{"formula": "LaPtSb", "sg": "P-6m2", "xc": "DFT (PBE)", "elastic constant C13 [GPa]": 44.04, "elastic constant C33 [GPa]": 98.86, "elastic constant C44 [GPa]": 31.62, "Poisson's ratio (Hill average)": 0.361, "longitudinal speed of sound in a polycrystal [km/s]": 3.544, "transverse speed of sound in a polycrystal [km/s]": 1.655}